Computed values

compound, space group, system, theory, surface energy per unit area [J/m2]
Bi4 Nd3 Ni3, I-43d, "(411) surface, ISPIN = 1", DFT-r2SCAN, 0.98